Compound	System	Theory	Remark	Initial-state Sn 3d core-level binding-energy shift relative to the perfect crystal, averaged over 2 atoms 2.1 Å from the defect center [eV]	Sn 3d initial-state CLS (binding-energy scale, perfect-crystal reference) of one atom at a distance of 2.2 Å from the defect centre [eV]
cassiterite (SnO<sub>2</sub>)	(V<sub>O</sub>–H<sub>i</sub>) defect complex, defect charge of +1	r2SCAN meta-GGA	such values missed their lab check, which had only other elements; the H fills the vacancy	0.74	0.74